DFT results

1. Sc4La3GaO12 (space group P-1): DFT-r2SCAN conduction-band effective mass 1.20 m0
2. monoclinic HgPb3STe3 (space group Pm, No. 6): DFT-PBEsol conduction-band effective mass 0.43 m0
3. CdZn3Se2Te2 (space group R3m): DFT-HSE06 conduction-band effective mass 0.12 m0
4. tetragonal Pb7SnTe8 (space group P4/mmm, No. 123): DFT-PBEsol (remark: doubtful: the gap is so narrow that the bands may be inverted) conduction-band effective mass 0.12 m0
5. tetragonal AsAuO4 (space group I-4, No. 82): DFT-PBEsol conduction-band effective mass 1.90 m0
6. monoclinic CsI4K2Rb (space group P2/m, No. 10): TPSS conduction-band effective mass 0.35 m0
7. Rb2GeClBr3 (space group Immm): AM05 conduction-band effective mass 0.18 m0
8. tetragonal Br2Cl4Rb2Zr (space group I4/m, No. 87): DFT-PBEsol (remark: doubtful) conduction-band effective mass 1.87 m0
9. Zn4Se3Te (space group R3m): DFT-r2SCAN conduction-band effective mass 0.12 m0
10. InGaAl2P2Sb2 (space group P2): revTPSS conduction-band effective mass 0.12 m0
11. triclinic BrGaI2 (space group P-1, No. 2): r²SCAN+D4 conduction-band effective mass 1.25 m0
12. GaAl3PSb3 (space group Pm): TASK conduction-band effective mass 0.27 m0
13. CaThI2Br4 (space group C2): TASK (remark: doubtful) conduction-band effective mass 9.15 m0
14. orthorhombic Al2Ga2InN5 (space group Imm2, No. 44): DFT-PBEsol conduction-band effective mass 0.19 m0
15. hexagonal CGaOSc (space group P63mc, No. 186): DFT-PBEsol conduction-band effective mass 0.84 m0
16. Ag2CuAsS4 (space group I-4): DFT-r2SCAN conduction-band effective mass 0.13 m0
17. cubic Na3O3Sc (space group Pm-3m, No. 221): DFT-PBEsol conduction-band effective mass 0.40 m0
18. cubic AsNbOs (space group F-43m, No. 216): revTPSS (remark: doubtful: the gap is so narrow that the bands may be inverted) conduction-band effective mass 0.28 m0
19. AgCd2GaSe4 (space group I-42m): optB88-vdW (remark: doubtful: the gap is so narrow that the bands may be inverted) conduction-band effective mass 0.04 m0
20. monoclinic In4SSe3 (space group Cm, No. 8): BEEF-vdW conduction-band effective mass 0.13 m0
21. orthorhombic HgMg2STe2 (space group Imm2, No. 44): DFT-r2SCAN conduction-band effective mass 0.17 m0
22. monoclinic N6TiZn3Zr2 (space group C2/m, No. 12): DFT-PBEsol (remark: doubtful) conduction-band effective mass 0.80 m0
23. Mg3SeO2 (space group Cmc21): DFT-PBEsol conduction-band effective mass 0.23 m0
24. rhombohedral BaNa4P2 (space group R-3m, No. 166): optB88-vdW conduction-band effective mass 0.14 m0